Relaxed structures from a DFT study of an O vacancy holding one H in amorphous In-Ge oxide (In:Ge = 5:1)

They can include metastable forms and reference structures, such as a clean host or a free molecule. Learned potentials proposed many of the starting structures, and made any amorphous part.

A periodic cell (Ge10HIn50O94, charge +1), relaxed in HSE06:
155
Lattice="12.6185 0 0 0 12.6185 0 0 0 12.6185" pbc="T T T"
In 9.191 1.713 0.003
O 11.073 2.693 0.039
O 11.161 9.634 0.088
O 3.017 12.034 0.248
O 4.839 1.264 0.279
In 4.546 8.449 0.355
In 7.984 6.857 0.782
O 6.657 8.44 0.884
In 11.194 7.733 1.032
In 7.518 10.393 0.951
In 5.126 5.074 1.15
O 6.013 11.819 1.123
O 0.377 12.285 1.054
O 3.698 6.698 1.241
In 12.476 1.754 1.294
O 11.191 5.515 1.341
In 11.2 11.275 1.343
In 6.288 1.176 1.848
O 2.07 1.851 1.805
O 8.363 1.868 1.943
O 1.387 5.464 1.961
O 9.194 11.145 2.046
O 5.959 3.33 2.108
O 6.999 5.904 2.345
O 0.172 7.864 2.35
O 4.524 9.192 2.297
In 2.225 12.332 2.267
O 9.464 7.787 2.381
Ge 12.374 5.118 2.555
O 1.855 10.281 2.674
O 12.576 3.35 2.821
O 3.702 4.254 2.886
O 11.31 0.797 3.013
In 7.775 3.841 2.986
In 6.155 7.883 3.102
O 7.234 9.661 3.163
O 11.658 10.191 3.156
In 2.874 6.309 3.346
In 9.249 0.455 3.379
Ge 0.636 9.159 3.369
In 1.967 3.122 3.499
In 9.31 9.665 3.549
O 7.194 0.01 3.595
O 5.079 1.475 3.623
Ge 3.427 9.702 3.566
O 3.785 11.551 3.623
Ge 4.869 3.223 3.754
O 9.3 4.691 3.917
O 2.342 8.258 3.934
O 11.788 5.889 4.003
O 4.844 6.593 3.97
O 1.715 0.849 4.193
In 9.745 6.642 4.25
In 6.024 11.013 4.196
O 8.635 2.176 4.631
O 6.224 3.928 4.646
In 12.365 1.28 4.799
O 4.745 9.435 4.844
O 9.597 11.467 4.821
O 1.639 4.892 4.853
O 3.505 2.766 4.993
O 7.527 7.189 4.985
O 0.588 9.637 5.096
O 9.977 8.499 5.162
In 3.553 0.503 5.327
In 6.849 1.307 5.259
In 11.533 10.777 5.257
In 5.898 5.838 5.589
In 9.693 3.663 5.693
O 11.664 2.932 5.824
O 5.383 12.186 5.786
In 12.516 5.596 5.948
O 7.445 9.977 5.992
O 12.093 12.485 6.215
O 10.256 5.75 6.327
O 4.015 5.614 6.444
Ge 7.605 8.288 6.381
In 2.702 3.975 6.537
O 5.562 2.002 6.678
O 0.01 7.51 6.735
O 1.378 2.338 6.83
O 2.931 10.643 6.777
O 7.891 0.357 6.903
In 8.891 11.176 6.893
In 1.367 9.056 6.964
In 4.736 9.603 6.977
O 6.019 7.878 7.11
In 10.721 8.08 7.229
O 10.782 10.236 7.184
O 6.686 5.202 7.402
O 3.189 8.127 7.359
Ge 12.449 2.767 7.619
O 3.476 0.306 7.66
O 9.055 3.388 7.679
O 8.689 8.006 7.714
In 5.773 0.16 7.825
O 12.11 4.531 7.774
Ge 3.357 6.479 7.82
O 1.837 5.619 7.902
In 5.949 3.418 8.084
O 11.271 1.581 8.239
O 0.824 10.752 8.173
O 3.752 3.506 8.321
O 5.89 10.77 8.344
In 11.741 12.021 8.297
In 8.933 1.434 8.446
Ge 2.51 11.417 8.381
In 9.999 5.098 8.5
O 9.538 12.037 8.841
In 2.568 1.811 8.907
In 6.474 6.664 8.909
O 6.79 1.581 9.07
O 10.978 6.915 9.083
O 4.382 6.31 9.242
O 0.723 2.722 9.256
O 3.311 10.089 9.397
In 0.31 5.784 9.508
O 1.084 8.106 9.518
O 8.331 5.816 9.697
O 2.068 12.542 9.712
O 10.408 9.442 10.03
O 5.891 3.987 10.137
O 7.024 8.301 10.079
In 9.092 7.822 10.167
O 11.269 4.419 10.305
In 3.768 4.495 10.344
In 6.292 10.289 10.331
O 9.674 2.014 10.41
H 9.624 2.979 10.362
Ge 2.307 9.057 10.4
O 11.885 12.398 10.415
In 11.915 2.076 10.617
O 3.689 2.274 10.623
O 1.839 5.253 10.803
O 5.458 12.342 10.836
In 5.767 1.809 10.924
In 12.138 8.803 10.948
In 9.906 11.305 10.871
In 7.597 4.467 11.308
O 1.183 10.07 11.32
O 7.993 10.656 11.537
O 3.067 7.98 11.555
In 1.136 12.15 11.58
O 4.925 10.178 11.943
O 0.961 1.687 11.957
O 7.362 2.457 12.055
O 9.615 7.056 12.137
O 12.604 7.097 12.069
In 10.374 4.823 12.151
O 6.431 5.838 12.306
Ge 4.748 11.962 12.434
O 3.689 4.258 12.489
O 10.121 12.52 12.547
In 2.958 2.29 12.587
In 1.923 6.315 12.589

A periodic cell (Ge10HIn50O94, charge +1), relaxed in r2SCAN:
155
Lattice="12.6185 0 0 0 12.6185 0 0 0 12.6185" pbc="T T T"
In 1.951 6.231 0.013
O 11.035 2.616 0.147
O 11.143 9.464 0.066
O 4.823 1.271 0.32
In 4.578 8.377 0.334
O 2.985 12.082 0.268
O 6.697 8.411 0.823
In 8.01 6.8 0.86
In 7.565 10.341 0.861
O 0.359 12.202 1.041
In 11.35 7.676 1.135
O 6.119 11.834 1.056
In 5.135 5.041 1.191
In 12.454 1.671 1.323
O 3.669 6.67 1.288
In 11.203 11.146 1.28
O 11.196 5.487 1.401
In 6.333 1.178 1.849
O 2.007 1.867 1.799
O 8.431 1.837 1.891
O 1.374 5.295 2.037
O 9.209 11.08 2.009
O 6.021 3.304 2.136
O 4.553 9.153 2.265
In 2.206 12.317 2.291
O 6.996 5.888 2.414
O 9.543 7.728 2.383
O 0.377 7.791 2.382
O 1.903 10.235 2.594
Ge 12.333 5.057 2.667
O 3.773 4.27 2.869
O 12.502 3.282 2.966
In 7.837 3.805 3.023
O 11.378 0.719 3.055
O 7.269 9.629 3.118
O 11.634 10.039 3.14
In 6.142 7.879 3.153
In 9.299 0.471 3.342
In 1.991 3.222 3.416
In 2.847 6.325 3.391
Ge 0.719 9.147 3.392
In 9.332 9.639 3.546
Ge 3.486 9.706 3.541
O 7.242 0.025 3.574
O 5.085 1.459 3.633
O 3.836 11.531 3.592
Ge 4.9 3.218 3.777
O 9.391 4.666 3.915
O 4.824 6.574 3.998
O 2.393 8.296 4.043
O 11.789 5.967 4.059
O 1.746 0.775 4.179
In 6.115 11.008 4.195
In 9.713 6.625 4.347
O 8.65 2.212 4.601
O 6.255 3.915 4.684
In 12.445 1.438 4.79
O 4.842 9.398 4.784
O 9.616 11.469 4.773
O 1.639 4.953 4.852
O 7.545 7.14 4.943
O 3.475 2.781 4.951
O 0.692 9.824 5.054
In 6.867 1.333 5.249
In 11.607 10.931 5.173
In 3.58 0.498 5.301
O 9.643 8.508 5.348
In 5.929 5.866 5.615
In 9.645 3.699 5.782
O 5.425 12.192 5.759
O 11.634 3.022 5.852
In 12.501 5.659 6.028
O 7.413 10.023 5.989
O 12.114 12.611 6.188
Ge 7.836 8.325 6.296
O 10.215 5.793 6.397
In 2.693 3.966 6.519
O 4.054 5.569 6.468
O 5.513 2.017 6.64
O 12.58 7.656 6.619
O 1.335 2.345 6.765
O 3.06 10.622 6.783
In 8.898 11.248 6.844
O 7.909 0.451 6.912
In 1.45 9.086 6.88
In 4.877 9.549 6.91
O 6.178 7.844 7.037
O 10.856 10.326 7.094
O 3.257 8.117 7.299
O 6.759 5.169 7.402
In 10.801 8.235 7.51
O 3.48 0.322 7.64
Ge 12.43 2.794 7.617
In 5.783 0.192 7.793
O 9.037 3.454 7.772
O 12.085 4.556 7.828
O 1.798 5.646 7.833
Ge 3.348 6.475 7.802
O 8.716 8.198 7.862
In 5.932 3.415 8.064
O 0.899 10.767 8.126
O 11.258 1.606 8.246
In 11.795 12.048 8.229
O 3.726 3.497 8.322
O 5.901 10.806 8.293
Ge 2.59 11.397 8.379
In 8.944 1.502 8.575
In 9.998 5.165 8.634
O 9.545 12.041 8.752
In 2.555 1.794 8.913
In 6.476 6.632 8.869
O 6.743 1.599 9.087
O 0.725 2.723 9.246
O 4.359 6.303 9.232
O 11.183 6.92 9.172
In 0.346 5.713 9.541
O 1.134 8.064 9.493
O 3.379 10.063 9.457
O 2.151 12.503 9.741
O 8.349 5.95 9.815
O 10.46 9.516 9.88
O 5.894 4.029 10.115
O 6.619 8.322 10.069
In 8.662 8.517 10.204
In 5.968 10.327 10.284
O 11.309 4.392 10.382
In 3.783 4.499 10.35
Ge 2.303 9.029 10.423
O 11.919 12.361 10.352
O 9.669 1.838 10.502
In 11.801 2.084 10.563
O 3.68 2.278 10.633
In 9.952 11.434 10.738
O 1.855 5.192 10.825
In 5.744 1.836 10.943
In 12.076 8.635 10.872
O 5.413 12.354 10.86
In 7.615 4.462 11.272
H 9.307 6.573 11.306
O 1.118 10.009 11.308
O 8.029 10.402 11.319
O 3.071 7.929 11.566
In 1.119 12.109 11.557
O 0.891 1.654 11.935
O 9.405 7.332 11.922
O 4.842 10.202 12.032
O 7.306 2.521 12.103
O 12.616 7.005 12.113
In 10.417 4.577 12.264
O 6.458 5.803 12.354
In 9.147 1.619 12.516
O 3.672 4.252 12.517
Ge 4.727 11.996 12.489
O 10.082 12.392 12.548
In 2.894 2.269 12.568

A periodic cell (Ge10HIn50O94, charge +1), relaxed in HSE06:
155
Lattice="12.6185 0 0 0 12.6185 0 0 0 12.6185" pbc="T T T"
O 11.038 2.627 0.111
O 11.14 9.411 0.139
O 4.832 1.282 0.317
O 2.992 12.092 0.28
In 4.558 8.418 0.362
In 7.986 6.819 0.805
O 6.696 8.445 0.797
In 7.551 10.368 0.863
O 6.111 11.851 1.058
O 0.354 12.21 1.056
In 5.112 5.044 1.175
In 11.388 7.649 1.181
In 12.45 1.673 1.308
O 3.685 6.683 1.277
In 11.214 11.121 1.287
O 11.232 5.473 1.375
O 2.021 1.853 1.796
In 6.321 1.181 1.861
O 8.4 1.831 1.901
O 1.393 5.346 2.022
O 9.205 11.048 2
O 6.014 3.329 2.123
O 4.569 9.167 2.292
In 2.19 12.318 2.291
O 6.998 5.927 2.382
O 9.554 7.701 2.374
O 0.364 7.778 2.461
Ge 12.369 5.051 2.641
O 1.905 10.237 2.604
O 12.547 3.288 2.918
O 3.757 4.261 2.875
In 7.811 3.818 3.02
O 11.349 0.765 3.051
In 6.149 7.859 3.146
O 7.275 9.597 3.144
O 11.659 10.051 3.155
In 9.288 0.465 3.344
In 2 3.171 3.441
In 2.856 6.328 3.386
Ge 0.744 9.15 3.415
In 9.344 9.612 3.518
O 7.244 0.004 3.586
O 5.117 1.487 3.634
Ge 3.498 9.731 3.558
O 3.782 11.556 3.617
Ge 4.9 3.235 3.777
O 9.342 4.659 3.938
O 11.77 5.902 4.041
O 4.823 6.583 4.009
O 2.422 8.308 4.029
O 1.732 0.829 4.183
In 9.708 6.605 4.324
In 6.183 10.975 4.27
O 8.648 2.201 4.606
O 6.248 3.945 4.664
In 12.411 1.403 4.792
O 4.835 9.438 4.812
O 9.631 11.443 4.751
O 1.643 4.935 4.851
O 3.498 2.781 4.962
O 7.538 7.128 4.962
O 0.697 9.789 5.081
In 6.871 1.331 5.246
In 11.606 10.875 5.189
In 3.577 0.502 5.29
O 9.645 8.48 5.311
In 5.923 5.867 5.628
O 5.422 12.221 5.742
O 11.644 3.001 5.844
In 9.664 3.682 5.772
In 12.501 5.632 5.997
O 7.442 10.017 6.005
O 12.084 12.574 6.176
Ge 7.833 8.314 6.295
O 10.237 5.789 6.384
In 2.696 3.972 6.523
O 4.051 5.573 6.473
O 5.553 2.033 6.646
O 12.61 7.612 6.62
O 1.347 2.36 6.785
O 3.049 10.596 6.812
In 8.936 11.244 6.807
O 7.909 0.423 6.896
In 1.441 9.07 6.922
In 4.844 9.523 6.937
O 6.178 7.857 7.042
O 10.857 10.255 7.085
O 6.734 5.172 7.418
O 3.248 8.103 7.354
In 10.784 8.141 7.426
O 3.463 0.32 7.618
Ge 12.444 2.793 7.623
In 5.786 0.197 7.769
O 9.074 3.433 7.759
O 12.114 4.552 7.809
Ge 3.384 6.458 7.834
O 8.72 8.153 7.841
O 1.839 5.639 7.878
In 5.92 3.421 8.083
O 0.9 10.778 8.123
O 11.27 1.608 8.234
In 11.798 12.03 8.22
O 3.726 3.489 8.322
O 5.838 10.82 8.296
Ge 2.589 11.399 8.382
In 8.943 1.487 8.543
In 10.011 5.139 8.645
O 9.589 12.036 8.679
In 2.556 1.792 8.909
In 6.552 6.669 8.867
O 6.75 1.581 9.074
O 11.174 6.904 9.138
O 4.426 6.279 9.237
O 0.724 2.704 9.252
In 0.346 5.743 9.519
O 1.097 8.103 9.533
O 3.349 10.069 9.477
O 2.171 12.507 9.739
O 8.323 5.806 9.811
O 6.698 8.388 10.028
O 10.488 9.656 9.982
O 5.859 3.957 10.146
In 3.77 4.486 10.349
In 8.693 8.734 10.268
In 5.943 10.355 10.282
O 11.966 12.395 10.332
O 11.281 4.356 10.365
Ge 2.277 9.053 10.449
O 9.685 1.546 10.505
In 11.805 2.07 10.556
O 3.663 2.274 10.639
In 9.953 11.652 10.723
O 1.858 5.237 10.805
In 5.74 1.823 10.928
In 12.066 8.688 10.925
O 5.388 12.362 10.866
H 9.051 6.589 11.118
In 7.575 4.43 11.289
O 1.113 10.043 11.34
O 8.009 10.535 11.327
O 3.058 7.967 11.589
In 1.137 12.136 11.559
O 9.274 7.299 11.782
O 0.895 1.657 11.949
O 4.846 10.219 12.037
O 7.341 2.48 12.055
O 0.011 7.041 12.13
In 10.396 4.605 12.246
O 6.438 5.784 12.348
In 9.168 1.63 12.548
O 3.646 4.257 12.512
Ge 4.726 12.012 12.496
In 2.899 2.272 12.575
In 1.957 6.248 12.617
O 10.135 12.416 12.614

A periodic cell (Ge10HIn50O94, charge +1), relaxed in r2SCAN:
155
Lattice="12.6185 0 0 0 12.6185 0 0 0 12.6185" pbc="T T T"
O 11.106 9.666 0.134
O 3 12.133 0.242
O 4.869 1.306 0.258
In 4.509 8.398 0.328
In 8.016 6.788 0.894
O 6.614 8.351 0.9
H 10.638 2.285 1.03
In 7.478 10.346 0.997
In 5.105 5.007 1.141
O 5.949 11.776 1.146
O 0.359 12.345 1.057
In 12.46 1.922 1.161
In 11.196 7.866 1.174
O 3.684 6.646 1.252
In 11.179 11.373 1.393
O 11.021 5.64 1.521
O 1.982 1.935 1.738
In 6.241 1.124 1.894
O 8.284 1.812 1.88
O 1.326 5.415 1.996
O 5.921 3.279 2.117
O 9.158 11.179 2.061
O 4.423 9.186 2.245
O 0.315 7.905 2.271
In 2.174 12.391 2.269
O 6.991 5.826 2.409
O 9.433 7.844 2.432
Ge 12.29 5.114 2.607
O 1.783 10.367 2.814
O 3.695 4.254 2.859
O 12.473 3.358 2.978
In 7.774 3.768 2.989
O 11.325 0.625 3.12
In 6.074 7.901 3.103
O 7.207 9.666 3.13
O 11.562 10.113 3.164
In 9.244 0.474 3.356
In 2.82 6.328 3.352
Ge 0.603 9.153 3.404
In 1.932 3.179 3.46
O 7.185 0.021 3.619
Ge 3.405 9.735 3.568
In 9.276 9.716 3.605
O 3.826 11.562 3.601
O 5.018 1.438 3.658
Ge 4.842 3.207 3.761
O 9.372 4.619 3.843
O 4.798 6.567 3.943
O 11.787 6.066 4.007
O 2.317 8.299 4.026
O 1.764 0.85 4.153
In 6.004 11.034 4.167
In 9.661 6.596 4.26
O 8.592 2.183 4.584
O 6.224 3.868 4.662
In 12.425 1.28 4.812
O 1.613 4.942 4.84
O 4.786 9.389 4.764
O 7.507 7.146 4.854
O 9.555 11.491 4.868
O 3.468 2.794 4.98
O 0.36 9.468 5.14
In 3.6 0.515 5.338
In 6.864 1.287 5.319
O 9.654 8.468 5.329
In 11.522 10.896 5.264
In 5.938 5.827 5.531
In 9.656 3.617 5.694
O 5.411 12.117 5.843
O 11.589 2.834 5.878
In 12.463 5.628 5.915
O 7.417 10 5.991
Ge 7.776 8.289 6.234
O 10.196 5.688 6.275
O 12.206 12.495 6.291
O 4.077 5.53 6.387
In 2.643 3.971 6.524
O 5.487 1.944 6.688
O 1.357 2.269 6.73
O 2.983 10.613 6.68
In 1.437 8.971 6.849
O 12.603 7.45 6.93
O 6.086 7.857 6.94
In 4.864 9.637 6.892
O 7.912 0.456 7.003
In 8.829 11.251 6.96
O 10.727 10.298 7.197
O 6.763 5.155 7.349
O 3.286 8.133 7.289
In 10.696 8.2 7.375
Ge 12.465 2.733 7.596
O 3.525 0.232 7.699
O 9.092 3.343 7.712
O 12.145 4.528 7.689
Ge 3.466 6.48 7.724
O 8.614 7.889 7.738
O 1.908 5.675 7.804
In 5.829 0.155 7.901
In 5.906 3.416 8.036
O 0.844 10.6 8.055
O 3.708 3.461 8.278
Ge 2.492 11.333 8.305
O 11.403 1.518 8.401
In 10.02 5.08 8.442
O 5.983 10.741 8.359
In 11.81 11.937 8.382
In 6.546 6.736 8.729
In 9.079 1.52 8.753
In 2.551 1.726 8.875
O 9.54 12.069 8.939
O 6.83 1.636 9.129
O 10.91 6.932 9.053
O 0.849 2.878 9.166
O 4.46 6.287 9.155
In 0.357 6.029 9.254
O 3.324 10.063 9.379
O 1.038 8.162 9.576
O 1.835 12.472 9.562
O 8.338 5.72 9.691
O 10.283 9.307 10.03
O 5.744 3.952 10.094
O 11.337 4.659 10.144
O 6.977 8.21 10.13
In 3.651 4.49 10.236
In 9.052 7.709 10.247
In 6.249 10.218 10.347
Ge 2.387 8.985 10.429
O 11.947 11.404 10.447
O 3.649 2.225 10.593
O 9.929 2.235 10.636
In 12.042 2.655 10.658
O 1.766 5.327 10.662
O 5.464 12.335 10.832
In 5.751 1.83 10.945
In 9.828 11.188 10.899
In 12.159 9.091 10.956
In 7.504 4.441 11.064
O 3.186 7.791 11.439
O 1.424 9.939 11.567
O 7.924 10.559 11.589
In 1.085 12.035 11.556
O 0.911 1.503 11.766
O 4.834 10.162 11.928
O 7.44 2.616 11.979
In 11.281 5.389 12.057
O 12.541 7.108 12.114
O 9.595 6.845 12.162
O 3.563 4.294 12.436
O 6.576 5.682 12.375
Ge 4.725 11.953 12.425
In 2.879 2.234 12.511
O 12.363 3.685 12.53
O 10.13 12.483 12.487
In 9.241 1.71 12.554
In 1.969 6.113 12.578

A periodic cell (Ge10HIn50O94, charge +1), relaxed in HSE06:
155
Lattice="12.6185 0 0 0 12.6185 0 0 0 12.6185" pbc="T T T"
O 11.142 9.518 0.095
O 3.019 12.275 0.182
O 4.957 1.34 0.263
In 4.531 8.429 0.346
In 8.016 6.827 0.865
O 6.642 8.395 0.867
In 7.485 10.377 0.983
O 0.342 12.277 1.025
In 12.412 1.851 1.148
In 5.111 5.023 1.127
O 5.98 11.808 1.14
In 11.335 7.778 1.191
In 11.14 11.289 1.21
O 3.672 6.668 1.255
O 11.087 5.577 1.546
H 10.81 1.288 1.718
O 1.945 1.938 1.695
In 6.34 1.139 1.887
O 8.385 1.841 1.855
O 1.353 5.35 2.041
O 9.191 11.176 2.022
O 5.989 3.307 2.108
In 2.147 12.366 2.227
O 4.487 9.142 2.276
O 6.991 5.885 2.383
O 0.405 7.847 2.364
O 9.515 7.784 2.392
O 1.862 10.31 2.618
Ge 12.315 5.096 2.679
O 3.759 4.294 2.817
O 12.498 3.334 2.936
In 7.799 3.797 2.992
O 11.567 10.056 2.999
In 6.118 7.873 3.102
O 7.285 9.617 3.123
Ge 0.629 9.243 3.341
In 9.345 0.479 3.363
In 1.97 3.266 3.353
In 2.815 6.418 3.353
In 9.382 9.66 3.526
Ge 3.466 9.779 3.547
O 3.803 11.586 3.522
O 7.243 0.037 3.615
O 5.088 1.493 3.621
Ge 4.886 3.257 3.732
O 11.42 0.302 3.777
O 9.389 4.628 3.83
O 4.78 6.616 3.972
O 1.854 0.864 4.113
O 11.787 6.027 4.055
O 2.355 8.397 4.092
In 9.673 6.586 4.274
In 6.238 10.972 4.305
O 8.627 2.194 4.568
O 6.236 3.935 4.645
O 1.625 4.973 4.837
O 4.818 9.481 4.783
O 9.466 11.385 4.833
O 3.478 2.847 4.904
O 7.487 7.117 4.877
O 0.439 9.809 5.009
In 3.714 0.54 5.099
In 0.066 1.336 5.068
In 11.531 11.181 5.109
In 6.906 1.312 5.311
O 9.605 8.445 5.299
In 5.888 5.858 5.566
In 9.723 3.619 5.66
O 5.41 12.165 5.796
O 11.648 2.889 5.918
In 12.512 5.693 5.971
O 7.392 9.989 6.032
Ge 7.79 8.275 6.226
O 10.216 5.685 6.267
O 4.017 5.598 6.422
O 12.426 12.467 6.445
In 2.673 3.992 6.487
O 5.485 1.962 6.631
O 12.601 7.62 6.705
In 1.446 9.117 6.683
O 3.002 10.677 6.741
O 1.369 2.324 6.76
In 4.83 9.611 6.916
In 8.87 11.216 6.917
O 7.896 0.413 6.965
O 6.093 7.858 6.953
O 10.789 10.336 7.099
O 3.221 8.176 7.32
In 10.728 8.255 7.325
O 6.669 5.156 7.38
Ge 12.475 2.802 7.644
O 9.111 3.357 7.651
O 12.143 4.583 7.732
O 8.659 7.935 7.719
O 1.827 5.719 7.832
Ge 3.376 6.524 7.76
In 5.77 0.144 7.872
O 3.6 0.186 7.953
In 5.848 3.399 8.027
O 0.896 10.49 8.181
O 3.668 3.472 8.278
O 11.412 1.57 8.4
In 10.02 5.099 8.404
O 5.93 10.731 8.364
Ge 2.507 11.329 8.393
In 11.867 11.898 8.366
In 8.987 1.496 8.618
In 6.473 6.735 8.74
O 9.546 12.059 8.822
In 2.534 1.736 8.906
O 10.948 6.931 9.001
O 6.764 1.634 9.069
O 0.823 2.884 9.218
O 4.384 6.308 9.177
In 0.341 5.971 9.395
O 3.305 10.077 9.481
O 1.687 12.513 9.55
O 8.325 5.725 9.636
O 0.962 8.115 9.752
O 10.204 9.347 10.001
O 5.731 3.955 10.085
O 6.965 8.209 10.101
O 11.345 4.604 10.183
In 9.044 7.7 10.185
In 3.652 4.469 10.265
In 6.215 10.219 10.345
O 11.878 11.447 10.445
O 9.762 2.015 10.476
In 11.817 2.491 10.521
Ge 2.319 9.021 10.492
O 3.656 2.212 10.611
O 1.781 5.268 10.743
In 9.713 11.287 10.775
In 5.81 1.85 10.942
In 12.097 9.231 10.855
O 5.509 12.362 10.851
In 7.468 4.513 11.054
O 3.134 7.859 11.519
In 1.042 12.126 11.546
O 1.353 10.026 11.567
O 7.894 10.575 11.562
O 0.766 1.652 11.816
O 7.489 2.701 11.965
O 4.831 10.204 11.959
In 11.117 5.246 12.105
O 9.528 6.72 12.087
O 12.542 6.849 12.202
O 6.537 5.738 12.365
Ge 4.762 12.002 12.426
O 10.088 12.499 12.406
In 9.339 1.821 12.531
In 2.954 2.201 12.537
O 3.604 4.262 12.455
O 11.107 3.148 12.563
In 1.976 6.186 12.597
